compound & space group & system & theory & electron work function [eV] & expt. \\
\hline
HfCuGeAs & P4/nmm & (110) surface & r²SCAN & 4.27 & - \\
Hf2Ta2Rh (107) & I4/mmm & - & r²SCAN & 4.23 & - \\
L12 MgAg3 (110) & - & - & r²SCAN & 4.08 & - \\
Y5SbSe4 & Immm & (010) surface & r²SCAN & 2.89 & - \\
CaPd8 & I4/mmm & (411) surface & r²SCAN & 4.30 & - \\
C54 titanium disilicide (001) & Fddd & - & r²SCAN & 3.61 & TiSi2 (Fddd): work function 3.95 eV \\
BaPd3Au2 (20-21) & P6/mmm & - & r²SCAN & 3.80 & - \\
DyFe2B2 (103) & I4/mmm & - & r²SCAN & 3.27 & - \\